Calculated properties

r2SCAN + spin-orbit coupling predicts that MgP₂ (space group Cmce) (remark: The undoped crystal's own electrons and holes change the coefficient by 10 μV/K or more up to 10¹⁸ per cm³ at 900 K, and the second set's often at heavier doping and lower temperature too. Those values hang on the gap, and on giving electrons and holes the same relaxation time. r2SCAN usually makes a gap too narrow. HSE06 gives these bands a gap of 1.31 eV) has an intrinsic Seebeck coefficient at 600 K with DOS scattering of -795 μV/K and an intrinsic Seebeck coefficient at 900 K with DOS scattering of -534 μV/K. HSE06 + spin-orbit coupling predicts that holes in Li4Pt3Si (space group R32) has a thermopower S with 1e+18 carriers/cm³ at 600 K of 3 μV/K, a thermopower S with 1e+19 carriers/cm³ at 600 K of 3 μV/K, a thermopower S with 1e+20 carriers/cm³ at 600 K of 4 μV/K and a thermopower S with 1e+21 carriers/cm³ at 600 K of 6 μV/K. r2SCAN + spin-orbit coupling gives electrons in the conduction band of barium zinc orthosilicate (space group P6₃) a thermopower S with 1e+18 carriers/cm³ at 600 K of -488 μV/K, a thermopower S with 1e+19 carriers/cm³ at 600 K of -294 μV/K and a thermopower S with 1e+20 carriers/cm³ at 600 K of -126 μV/K. r2SCAN+U gives delafossite silver iron oxide (space group R3̄m) (evaluated at temperature T = 300 K) a median mean free path of heat carriers of 51 nm, a median group speed of heat-conducting phonon modes of 3.9 km/s and a median lifetime of heat-carrying phonons of 13 ps. r2SCAN predicts that disodium disilicate (space group P2₁/c) has a total (electronic + ionic) dielectric constant of 5.0. r2SCAN predicts that PbTi₂O₆ (space group C2/m) (remark: without LO-TO splitting) has a maximum zone-center phonon frequency (no LO-TO splitting) of 722 1/cm. r2SCAN predicts that Tl₄GeS₄ (space group Cc) has a powder SHG coefficient of 12.8 pm/V, a d_max for E(2ω) ∥ E(ω) of 25.0 pm/V and a Miller δ of 0.043 pm/V. r2SCAN+U predicts that BaCr2O4 (space group Pmmn) (at 600 K) has an a-axis lattice thermal conductivity of 9.1 W/(m·K), a phonon thermal conductivity along b of 3.4 W/(m·K) and a c-axis lattice thermal conductivity of 9.6 W/(m·K). HSE06 + spin-orbit coupling gives CaMoN3 (space group C2/m) an intrinsic Seebeck coefficient at 900 K of 122 μV/K. r2SCAN gives Ca₃(BO₃)As (space group P6₃/mmc) a pressure derivative of the highest mode frequency of 9.2 cm-1/GPa, a Grüneisen parameter γi of the highest-wavenumber mode of 0.48, a minimum mode Grüneisen parameter for frequencies at or above 50 cm-1 of -0.09 and a volumetric elastic modulus of 68 GPa. r2SCAN+rVV10 predicts that La₄N₂Se₃ (space group C2/c) (evaluated at temperature T = 600 K) has a third-order anharmonic force in classically sampled thermal configurations as a percent of the harmonic force of 21, a four-phonon scattering as a percentage of all scattering of heat-carrying phonons of 13 and a percentage of κ_lat carried by phonon coherences of 21. r2SCAN + spin-orbit coupling gives hole carriers in Pb₇SnTe₈ (space group Fm3̄m) (remark: The undoped crystal's own electrons and holes change the coefficient by 10 μV/K or more up to 10¹⁹ per cm³ at 300 K, up to 10¹⁹ at 600 K and up to 10²⁰ at 900 K, and the second set's often at heavier doping and lower temperature too. Those values, of which some even have their sign reversed, hang on the overlap, and on giving electrons and holes the same relaxation time. r2SCAN can close a real gap. HSE06 gives these bands no gap) a (S²σ/τ)_max at T = 300 K of 51 ×10¹⁰ W/(m K² s), a (S²σ/τ)_max at T = 600 K of 81 ×10¹⁰ W/(m K² s) and a (S²σ/τ)_max at T = 900 K of 95 ×10¹⁰ W/(m K² s).